Task: estimate the revPBE result for manganese(II) metasilicate clinopyroxene.
Answer: C33 126 GPa, C44 31.9 GPa and C66 15.7 GPa